the splitting of the Si–O linkage of Si(NH₂)₃-OSiH₃ (a molecular model of silicon oxynitride) by a molecule of H₃PO₄ in aqueous media (microsolvated by 3 extra waters, 1 mol/L etchant, associative route, not the most favorable path found) was studied in LC-ωPBE-D3(BJ)/SMD//B3LYP-D4 (remark: this method missed its lab check), where its largest free energy barrier at 25 °C measured from the reactants or any preceding minimum equals 124.8 kJ/mol. Within DLPNO-CCSD(T)/CBS//B3LYP-D4 plus ωB97M-V/SMD solvation, Si(OSiH₃)(OH)₂–CH₃ + OH⁻(aq) (Si–C cleavage, low-k SiCOH cluster model) (microsolvated by 3 extra waters, 1 mol/L etchant, associative route) (remark: this method missed its lab check; B3LYP-D4 and ωB97M-V disagree, so the saddle may be misplaced) is found to have a largest free energy barrier at 25 °C measured from the reactants or any preceding minimum of 128.9 kJ/mol and a log10 k (Eyring, per bond, k in s⁻¹, 25 °C, 1 M etchant) of -9.8. Within r2SCAN-D4/SMD//B3LYP-D4, Si-N bond scission by aqueous HF in Si(NH₂)₂(OH)-NHSiH₃ (a model cluster for Si3N4) (microsolvated by 3 extra waters, 1 mol/L etchant, associative route) (remark: this method missed its lab check; probably overstates the barrier, as another protonated group would leave first; ωB97M-V's Si-N barriers are far below those from measured etch rates) is found to have a largest free energy barrier at 25 °C measured from the reactants or any preceding minimum of 43.0 kJ/mol and a log10 k (Eyring, per bond, k in s⁻¹, 25 °C, 1 M etchant) of 5.3. aqueous-phase Ti–O bond scission in the TiO₂ cluster model Ti(OH)₃-OTi(OH)₃ by HO₂⁻ without O–O cleavage in the anion (3 additional explicit H₂O, etchant at 1 mol L⁻¹, path starting with binding of the new group at the metal center) was studied in r2SCAN-D4/SMD//B3LYP-D4 (remark: this method missed its lab check; the metal has fewer neighbors than in many solids, so may react far more easily than its film; the metal may hold too few waters; ωB97M-V's barriers on metals are below measured ones; forms with a further bridge, which can be much lower, were left out), where its largest free energy barrier at 25 °C measured from the reactants or any preceding minimum equals 52.9 kJ/mol and its log10 k (Eyring, per bond, k in s⁻¹, 25 °C, 1 M etchant) equals 3.5. Within ωB97M-V/C-PCM//B3LYP-D4, the wet-chemical oxidation of the germanium–silicon bond in Ge(OH)₃–SiH₃ (SiGe cluster model) by aqueous peracetic acid (3 additional H2O treated explicitly, etchant at 1 mol dm⁻³, oxidation in one elementary step as an alternative to the lowest route found) (remark: this method missed its lab check; ωB97M-V's barriers for Ge and SiGe are far above those from measured etch rates) is found to have a largest free energy barrier at 25 °C measured from the reactants or any preceding minimum of 92.7 kJ/mol. Within LC-ωPBE-D3(BJ)/SMD//B3LYP-D4, the breaking of the Si-N bond by HF₂⁻(aq) in SiN_x modeled as the cluster Si(NH₂)₃-N(SiH₃)₂ (microsolvated by 3 extra waters, 1 mol/L etchant, associative route) (remark: this method missed its lab check; probably overstates the barrier, as another protonated group would leave first; ωB97M-V's Si-N barriers are far below those from measured etch rates) is found to have a largest free energy barrier at 25 °C measured from the reactants or any preceding minimum of 93.4 kJ/mol and a log10 k (Eyring, per bond, k in s⁻¹, 25 °C, 1 M etchant) of -3.6. Within r2SCAN-D4/SMD//B3LYP-D4, the wet-etch step in which aqueous H₃O⁺ cleaves the Si-Si bond of the Si cluster model Si(OH)₃-SiH₃ by acid hydrolysis (microsolvated by 3 extra waters, 1 mol/L etchant, associative route) (remark: this method missed its lab check; probably too high, as the hydronium must stay beside the bond) is found to have a largest free energy barrier at 25 °C measured from the reactants or any preceding minimum of 135.2 kJ/mol and a log10 k (Eyring, per bond, k in s⁻¹, 25 °C, 1 M etchant) of -10.9. the aqueous cleavage of the Si-Si bond of SiH-Si under the dimer of a nine-atom cage cut from Si(100) and capped with H (a cluster model of silicon) by HF (1 M etchant, 3 more waters treated explicitly, direct channel with no intermediate adduct, distinct from the lowest-lying path found) was studied in LC-ωPBE-D3(BJ)/SMD//B3LYP-D4 (remark: this method missed its lab check), where its largest free energy barrier at 25 °C measured from the reactants or any preceding minimum equals 136.7 kJ/mol. Within ωB97M-V/SMD//B3LYP-D4, cleavage of the Si–O bond in Si(OSiH₃)₂(CH₃)-OSiH₃, a molecular model of low-k organosilicate glass, by the F⁻ ion in water (microsolvated by 3 extra waters, 1 mol/L etchant, associative route) (remark: this method missed its lab check) is found to have a largest free energy barrier at 25 °C measured from the reactants or any preceding minimum of 79.4 kJ/mol, a log10 k (Eyring, per bond, k in s⁻¹, 25 °C, 1 M etchant) of -1.1 and an Eyring log(k2/M⁻¹ s⁻¹) per bond at 25 °C and infinite dilution of -1.1. Within ωB97M-V/SMD//B3LYP-D4, the aqueous cleavage of the B-O bond of B(OH)2-OPO(OH)2 (a cluster model of borophosphosilicate glass) by HF with H3O⁺ (3 extra explicit H2O, [preassociated etchant] = 1 M, associative alternative to the lowest-energy path found) (remark: this method missed its lab check) is found to have a largest free energy barrier at 25 °C measured from the reactants or any preceding minimum of 32.6 kJ/mol. the oxidation of the Si–Si bond in the silicon cluster model Si(OH)₃-SiH₃ by HO₂⁻ in aqueous solution (stepwise oxidation, etchant concentration 1 mol/L, no extra explicit H2O) was studied in PBE0-D3(BJ)/SMD//B3LYP-D4 (remark: this method missed its lab check; with so few waters the separated reactants lie too high, so the etchant seems too reactive), where its largest free energy barrier at 25 °C measured from the reactants or any preceding minimum equals 37.9 kJ/mol and its log10 k (Eyring, per bond, k in s⁻¹, 25 °C, 1 M etchant) equals 6.2. the aqueous cleavage of the Si-O bond of Si(OSiH3)(CH3)2-OSiH3 (a cluster model of a low-k organosilicate) by HF2⁻ (3 further explicit waters, etchant at 1 mol/L, associative path) was studied in ωB97M-V/C-PCM//B3LYP-D4 (remark: this method missed its lab check), where its largest free energy barrier at 25 °C measured from the reactants or any preceding minimum equals 85.8 kJ/mol and its log10 k (Eyring, per bond, k in s⁻¹, 25 °C, 1 M etchant) equals -2.2. Within DLPNO-CCSD(T)/CBS//B3LYP-D4 plus ωB97M-V/SMD solvation, Si–Si scission by aqueous HF/H₃O⁺ in SiH₂(SiH₃)-SiH₃ (Si cluster model) (with 3 extra waters treated explicitly, 1 mol L⁻¹ preassembled etchant, direct pathway involving no adduct) (remark: this method missed its lab check) is found to have a largest free energy barrier at 25 °C measured from the reactants or any preceding minimum of 150.9 kJ/mol and a log10 k (Eyring, per bond, k in s⁻¹, 25 °C, 1 M preassociated etchant) of -13.6. the breaking of the silicon–oxygen bond of Si(OH)₃-OSiH₃, a cluster mimicking SiO₂, by the F⁻ anion with the NH₄⁺ cation in water (with 3 extra water molecules treated explicitly, 1 mol L⁻¹ preassembled etchant, via an associative pathway) was studied in ωB97M-V/C-PCM//B3LYP-D4 (remark: this method missed its lab check), where its largest free energy barrier at 25 °C measured from the reactants or any preceding minimum equals 59.1 kJ/mol and its log10 k (Eyring, per bond, k in s⁻¹, 25 °C, 1 M preassociated etchant) equals 2.4. Within r2SCAN-D4/SMD//B3LYP-D4, the aqueous cleavage of the Si-C bond of Si(OH)3-CH2SiH3 (a cluster model of SiC or SiCO) by F⁻ with NH4⁺ (with 3 extra water molecules treated explicitly, 1 mol L⁻¹ preassembled etchant, via an associative pathway) (remark: this method missed its lab check) is found to have a largest free energy barrier at 25 °C measured from the reactants or any preceding minimum of 127.8 kJ/mol and a log10 k (Eyring, per bond, k in s⁻¹, 25 °C, 1 M preassociated etchant) of -9.6. Si–C bond hydrolysis of the low-k SiCOH model cluster SiF₃-CH₃ in liquid water (3 additional explicit water molecules, pure water, associative pathway, not the lowest one found) was studied in ωB97M-V/C-PCM//B3LYP-D4 (remark: this method missed its lab check), where its largest free energy barrier at 25 °C measured from the reactants or any preceding minimum equals 159.9 kJ/mol. the aqueous oxidation of the Ge-H bond of GeH(GeH3)2-H (a cluster model of germanium) by H2O2 with H3O⁺ (3 extra explicit H2O, preassociated etchant at 1 mol/L, concerted oxidation) was studied in PBE0-D3(BJ)/SMD//B3LYP-D4 (remark: this method missed its lab check; ωB97M-V's barriers for Ge and SiGe are far above those from measured etch rates), where its largest free energy barrier at 25 °C measured from the reactants or any preceding minimum equals 99.7 kJ/mol and its log10 k (Eyring, per bond, k in s⁻¹, 25 °C, 1 M preassociated etchant) equals -4.7. Within PBE0-D3(BJ)/SMD//B3LYP-D4, the aqueous cleavage of the Si-Si bond of Si(SiH3)(CH3)(OH)-SiH3 (a cluster model of silicon with carbon) by HF2⁻ (microsolvated by 3 extra waters, 1 mol/L etchant, associative route) (remark: this method missed its lab check) is found to have a largest free energy barrier at 25 °C measured from the reactants or any preceding minimum of 70.9 kJ/mol and a log10 k (Eyring, per bond, k in s⁻¹, 25 °C, 1 M etchant) of 0.4. the aqueous cleavage of the Si-C bond of Si(OH)3-CH3 (a cluster model of a low-k organosilicate) by OH⁻ with N(CH3)4⁺ (3 further explicit waters, etchant at 1 mol/L, its parts already together, associative path) was studied in PBE0-D3(BJ)/SMD//B3LYP-D4 (remark: this method missed its lab check; B3LYP-D4 and ωB97M-V disagree, so the saddle may be misplaced), where its largest free energy barrier at 25 °C measured from the reactants or any preceding minimum equals 131.0 kJ/mol and its log10 k (Eyring, per bond, k in s⁻¹, 25 °C, 1 M preassociated etchant) equals -10.2. the aqueous cleavage of the Si-O bond of Si(OH)3-OAl(OH)3⁻ (a cluster model of a silicate of Al) by H3PO4 (microsolvated by 3 extra waters, 1 mol/L etchant, associative route) was studied in r2SCAN-D4/SMD//B3LYP-D4 (remark: this method missed its lab check; the metal has fewer neighbors than in many solids, so may react far more easily than its film; the metal may hold too few waters; forms with a further bridge, which can be much lower, were left out), where its largest free energy barrier at 25 °C measured from the reactants or any preceding minimum equals 78.6 kJ/mol and its log10 k (Eyring, per bond, k in s⁻¹, 25 °C, 1 M etchant) equals -1.0. Within PBE0-D3(BJ)/SMD//B3LYP-D4, the wet-chemical oxidation of the germanium–tin bond in GeH₂(OH)–SnH₃ (GeSn cluster model) by aqueous peracetic acid (one-step oxidation, [etchant] = 1 M, 3 extra explicit H2O) (remark: this method missed its lab check; B3LYP-D4 and ωB97M-V disagree, so the saddle may be misplaced) is found to have a largest free energy barrier at 25 °C measured from the reactants or any preceding minimum of 102.4 kJ/mol and a log10 k (Eyring, per bond, k in s⁻¹, 25 °C, 1 M etchant) of -5.1. Within ωB97M-V/SMD//B3LYP-D4, the aqueous cleavage of the Ge-S bond of GeH2(OH)-SGeH3 (a cluster model of GeS2) by water (3 further explicit waters, in pure water, an alternative to the lowest path found, direct path with no adduct) (remark: this method missed its lab check) is found to have a largest free energy barrier at 25 °C measured from the reactants or any preceding minimum of 102.0 kJ/mol. aqueous-phase hydrolytic cleavage of the Si–Cl bond of SiCl(OH)₂-Cl with H₃O⁺ as the acid (microsolvated by 3 extra waters, 1 mol/L etchant, associative route) was studied in ωB97M-V/SMD//B3LYP-D4 (remark: this method missed its lab check; probably too high, as the hydronium must stay beside the bond), where its largest free energy barrier at 25 °C measured from the reactants or any preceding minimum equals 66.5 kJ/mol, its log10 k (Eyring, per bond, k in s⁻¹, 25 °C, 1 M etchant) equals 1.2 and its Eyring log(k2/M⁻¹ s⁻¹) per bond at 25 °C and infinite dilution equals 1.2. the reaction of H₂O₂ with Si(OH)₃–OSi(OH)₃ (model compound for SiO₂) in water that cleaves the Si–O linkage but not the reagent's O–O bond (microsolvated by 3 extra waters, 1 mol/L etchant, associative route) was studied in ωB97M-V/C-PCM//B3LYP-D4 (remark: this method missed its lab check), where its largest free energy barrier at 25 °C measured from the reactants or any preceding minimum equals 77.0 kJ/mol and its log10 k (Eyring, per bond, k in s⁻¹, 25 °C, 1 M etchant) equals -0.7.